Calculated properties

- tetragonal NbNiZn2 (I4/mmm): r2SCAN meta-GGA μ_Nb 0.12 μ_B, μ_Ni 0.52 μ_B
- CrFe5Al2 (I4/mmm): r2SCAN meta-GGA μ_Cr -2.62 μ_B, μ_Al -0.08 μ_B